First-principles data

Formula; Space group; Case; Method; Result
chalcopyrite AgGaTe2; -; (110) facet, 8.9 Å film; HSE06@PBE; ionisation energy 5.6 eV
ScGaO3; C2/m, #12; (100) facet, 18.8 Å film; PBEsol; calculated bandgap 3.5 eV